Simulation summary

Task: estimate the transition-state theory on HSE06-D3(BJ)//r2SCAN+rVV10 result for the etch step (*Si)2(*SiH)Si(NH2) + HF(g) → (*Si)(*SiH)SiF(NH2) + *SiH (HF breaking the Si-Si back bond) on slab of Si(100)-(2×1) with one NH2 and one H bonded to every dimer, NH2 lining one side of the row and H the other (supercell cross-section 1.18 nm²) (remark: r2SCAN+rVV10 missed its lab check on barriers).
Answer: log10 of the rate of crossing the barrier in s⁻¹ (from the gas at 1 Torr, per free site, 250 °C) -7.9, log10 of the rate of crossing the barrier in s⁻¹ (from the gas at 1 Torr, per free site, 600 °C) -3.4, log10 of the rate constant of crossing the barrier in s⁻¹ (from the adsorbed state, 25 °C) -17.6, log10 of the rate constant of crossing the barrier in s⁻¹ (from the adsorbed state, 250 °C) -4.3 and log10 of the rate constant of crossing the barrier in s⁻¹ (from the adsorbed state, 600 °C) 2.9

Task: estimate the HISS result for one Cl atom replacing one O atom in a-InGaZnO4 at a reduced density of 5.24 g/cm³ (in place of an O atom that was bonded to Ga at 1.86 and 1.90 Å and Zn at 2.03 and 2.27 Å, Fermi level at the bottom of the conduction band, with 1/2 Cl2 and 1/2 O2 as references) (remark: a learned potential made the glass; not checked against measurements; one site in one model).
Answer: formation energy (charge +1) 2.50 eV

Task: estimate the HSE06 on r2SCAN geometries result for a Zn atom (bonded to 4 O; 3.00 Å from the defect) at interstitial H (charge -1; as H on metal; nearest metals Zn at 1.7 Å, In at 2.0 Å, In at 2.6 Å, Zn at 3.0 Å and Ga at 3.1 Å) in amorphous In-Ga-Zn oxide (In:Ga:Zn = 5:1:6) (remark: such values missed their lab check; a learned potential made the glass; usually not the lowest form at this charge).
Answer: quadrupole coupling C_Q of ⁶⁷Zn -17.9 MHz

Q: What does RPBE give for adsorbed Rh cluster of size n = 2 on Rh(111) (lowest total energy among the structures sampled, no cluster-surface reaction) (remark: the same calculation in r2SCAN+rVV10 missed its lab check)?
A: The binding energy per atom against isolated adatoms (positive if bound) is 0.28 eV, the energy to detach one atom as an isolated adatom is 0.55 eV, the energy per atom relative to the bulk metal is 1.07 eV and the binding energy per atom against free atoms (positive if bound) is 3.92 eV.